{"formula": "NbTeS4", "sg": "P21/c", "xc": "r2SCAN", "second-highest principal plasma energy divided by the highest": 0.66, "total solar absorptance of a smooth, flat surface [%]": 59, "T_vis (daylight, 10 nm thick film) [%]": 73, "negative of the ratio of the real to the imaginary part of the permittivity at 633 nm": 0.00, "reflectivity at 633 nm [%]": 37, "difference in %R between polarizations (λ = 633 nm) [points]": 48}
{"formula": "AlSiTe", "sg": "R-3m", "xc": "HSE06", "HSE06 conduction-band complexity factor": 5.4, "smallest principal electron effective mass (HSE06) [m₀]": 0.66, "m_e* (HSE06, heaviest direction) [m₀]": 0.68, "minimum vertical separation between the two lowest conduction bands near the CBM (HSE06) [eV]": 0.10, "assured Fermi surface complexity factor for electrons from HSE06": 5.4, "assured DOS mass m_d* for electrons from HSE06 [m₀]": 2.07}
{"formula": "SnGeTe2", "sg": "R3m", "case": "temperature: 300", "xc": "r²SCAN+rVV10", "c-axis lattice thermal conductivity at 300 K from the Boltzmann transport equation with r2SCAN [W m-1 K-1]": 1.45}
{"formula": "Se5S", "sg": "C2", "case": "temperature: 600, bands: hse06, carriers: holes, doping: 19", "xc": "AMSET without the carriers' screening of phonons (r²SCAN's bands fitted to HSE06's, with spin-orbit coupling)", "polar optical phonon scattering rate of holes in the pure crystal at 600 K [per ps]": 40.3, "p-type Seebeck coefficient S (10¹⁹ cm⁻³, 600 K, AMSET) [uV/K]": 487}
{"formula": "Ru4CuLiO8", "sg": "F-43m", "xc": "r2SCAN", "calculated density [g/cc]": 6.66, "energy relative to the most stable decomposition products [meV/atom]": 81, "cohesive energy [eV per atom]": 4.93, "DOS(E_F) [per eV per atom]": 0.16}
{"formula": "Ba4Ni3H12", "sg": "Im-3m", "xc": "PBEsol", "cell volume per atom [Å^3/atom]": 11.8}
{"formula": "ZnMg3Po4", "sg": "P-43m", "xc": "HSE06", "calculated E_g (direct) [eV]": 1.46}
{"formula": "Nb2BaRa2O8", "sg": "C2/c", "xc": "r2SCAN", "modulus of elasticity in shear [GPa]": 24, "modulus of elasticity in tension [GPa]": 65}
{"formula": "sulvanite-type VCu3Te4", "case": "temperature: 300, carriers: electrons, doping: 19", "xc": "AMSET, without screening, in r²SCAN with spin-orbit coupling", "AMSET electron drift mobility at T = 300 K [cm2/V·s]": 26, "thermoelectric power from AMSET for 10¹⁹ electrons/cm³ at 300 K [uV/K]": -545, "AMSET-calculated power factor (PF) at 300 K, maximised over electron concentration [μW/(cm K²)]": 42.9}
{"formula": "TiCuGd2O6", "sg": "P21/c", "xc": "r²SCAN+U", "cell volume per atom [Å^3/atom]": 11.7}
{"formula": "chalcopyrite AlGaAs2", "case": "(102) facet", "xc": "r²SCAN+rVV10", "E_surf [J m-2]": 0.92}
{"formula": "VSnGaO5", "sg": "P-1", "xc": "r²SCAN+U", "maximum local magnetic moment [μ_B]": 1.51, "μ_0M [T]": 0.00, "ferromagnetic stabilization energy relative to the lowest competing magnetic order [meV per magnetic atom]": -6}
{"formula": "ThSnNSeI", "sg": "Pmmn", "xc": "HSE06", "cell volume per atom [Å^3/atom]": 28.9}
{"formula": "GeMo2O6", "sg": "P42/mnm", "xc": "r²SCAN+rVV10", "calculated density [g/cc]": 6.38, "energy relative to the most stable decomposition products [meV/atom]": 32, "cohesive energy [eV per atom]": 5.72, "DOS(E_F) [per eV per atom]": 0.11}
{"formula": "MgNiP2O7", "sg": "P1", "xc": "r²SCAN+U", "remark": "the magnetic order is undecided", "magnetization M [μ_B/atom]": 0.04}
{"formula": "CrAlP2O2N4", "sg": "P21/m", "xc": "r2SCAN", "magnetization M [μ_B/atom]": 0.00}
{"formula": "SnCu3", "sg": "P63/mmc", "xc": "r²SCAN, quasi-harmonic to first order", "direction-averaged linear expansion coefficient α_L(300 K) computed with the r2SCAN functional [10⁻⁶/K]": 19.1, "thermodynamic Gruneisen parameter γ_th at T = 300 K from the r2SCAN meta-GGA": 2.39, "α_V B_T (300 K, r²SCAN) [MPa/K]": 6.81, "measured": "SnCu3 (ε, orthorhombic, Cmcm): linear thermal expansion coefficient 19 10⁻⁶/K"}
{"formula": "BiRe4S8Br2", "sg": "P-1", "xc": "HSE06", "calculated E_g (direct) [eV]": 1.89}
{"formula": "CsCdAs", "sg": "P63/mmc", "xc": "r²SCAN+rVV10", "modulus of elasticity in shear [GPa]": 19, "modulus of elasticity in tension [GPa]": 47}
{"formula": "γ-CuTi", "xc": "r2SCAN", "incompressibility [GPa]": 145}
{"formula": "ZnSiCO", "sg": "R3m", "xc": "r2SCAN", "formation energy from the elements [eV per atom]": -1.04}
{"formula": "AgMg2ScS4", "sg": "I4/mmm", "case": "carriers: holes, per-atom: 0.1", "xc": "r2SCAN", "r2SCAN-calculated critical temperature for superconductivity at a hole doping level of 0.1 per atom [K]": 2.6, "T_c (anisotropic, r2SCAN, 0.1 holes/atom) [K]": 2.8, "λ (r2SCAN, 0.1 holes/atom)": 0.56, "logarithmic average phonon frequency ω_log at 0.1 holes per atom in r2SCAN [meV]": 13.1}
{"formula": "WAlO3", "sg": "R3c", "xc": "r²SCAN+U", "maximum local magnetic moment [μ_B]": 1.47, "μ_0M [T]": 0.00, "ferromagnetic stabilization energy relative to the lowest competing magnetic order [meV per magnetic atom]": -21}
{"formula": "Nb2Se9", "sg": "P-1", "xc": "r²SCAN+rVV10", "calculated density [g/cc]": 5.21, "energy relative to the most stable decomposition products [meV/atom]": -6, "cohesive energy [eV per atom]": 4.03}